Computed values

La$_2$YO$_3$ in P$\bar{3}$m1, trigonal was studied in PBEsol, where its lowest Γ-point phonon frequency excluding acoustic modes (imaginary reported as negative) equals 106.2 cm^-1.
Pd8SbTe2 in C2/m was studied in PET-OMat-S (machine-learned potential), where its lowest Γ-point phonon frequency excluding acoustic modes (imaginary reported as negative) equals 47.39 cm^-1.
Sc2Ti2Ge2N in I4/mmm was studied in PET-MAD-S 1.6 (machine-learned potential), where its lowest Γ-point phonon frequency excluding acoustic modes (imaginary reported as negative) equals 121.0 cm^-1.
LaZr2Ir2 in I4/mmm was studied in PET-OMAD-S (machine-learned potential), where its lowest Γ-point phonon frequency excluding acoustic modes (imaginary reported as negative) equals 51.68 cm^-1.
TiRuO4 in P21/c was studied in PBEsol, where its lowest Γ-point phonon frequency excluding acoustic modes (imaginary reported as negative) equals -134.7 cm^-1.
Within PBEsol, sodium copper trifluoride (NaCuF$_3$) in Pnma, orthorhombic (remark: doubtful: it relaxed to a cell whose proportions differ from the given one's by over 8%) is found to have a lowest Γ-point phonon frequency excluding acoustic modes (imaginary reported as negative) of 77.21 cm^-1.
Within MACE-MPA-0 (machine-learned potential), Pt2Pd8Sn in C2/m is found to have a lowest Γ-point phonon frequency excluding acoustic modes (imaginary reported as negative) of 78.75 cm^-1.
Within PET-OMAD-S (machine-learned potential), ScPt$_2$Zn in P6$_3$/mmc, hexagonal is found to have a lowest Γ-point phonon frequency excluding acoustic modes (imaginary reported as negative) of 54.88 cm^-1.
PdAg2F5 in C2/c was studied in SevenNet-l3i5+D3(BJ) (machine-learned potential), where its lowest Γ-point phonon frequency excluding acoustic modes (imaginary reported as negative) equals 43.93 cm^-1.
Within rVV10, Hf$_3$Se$_2$ in I4/mmm, tetragonal is found to have a lowest Γ-point phonon frequency excluding acoustic modes (imaginary reported as negative) of 70.12 cm^-1.
Within PBEsol, Co$_4$NiCu in P3m1, trigonal is found to have a lowest Γ-point phonon frequency excluding acoustic modes (imaginary reported as negative) of 73.43 cm^-1.
Within PBEsol, Cu2HgGeS2Se2 in Fmm2 is found to have a lowest Γ-point phonon frequency excluding acoustic modes (imaginary reported as negative) of 34.89 cm^-1.